Computed values

We ran DFT (LDA) on tetragonal AgGaI$_4$ (I$\bar{4}$, no. 82) and found that its ΔH$_f$ is -0.36 eV/atom.